Simulation summary

With DFT (PBEsol), we obtain for AgNi2Sn (Fm-3m) a mean atomic volume of 14 Å3/atom.